amorphous SiO$_{2}$ surface bearing 4.1 OH groups per nm², reaction O-H* + Ru(dmpd)2 → O-Ru(dmpd)* + Hdmpd (Ru(dmpd)2 = bis(2,4-dimethylpentadienyl)ruthenium) at a full inhibitor layer of (dimethylamino)trimethylsilane (bound by SiMe3(NMe2) + H* → SiC3H9* + C2H7N; 2.8 per nm²), 1.45 nm² slab cell, gas phase at 10 Pa / transition-state theory on ωB97M-V//r²SCAN+rVV10 (remark: not checked against measurements; from a constrained structure, not a true saddle; one patch of a glass that a learned potential made; the final products' energy is unknown; the slab has a lower form; with estimated vibrations) / log₁₀ of the net reaction rate per surface site (s⁻¹) at 150 °C, side reactions ignored -31.1 / log₁₀ of the net reaction rate per surface site (s⁻¹) at 250 °C, side reactions ignored -25.5 / log₁₀ of the net reaction rate per surface site (s⁻¹) at 350 °C, side reactions ignored -21.6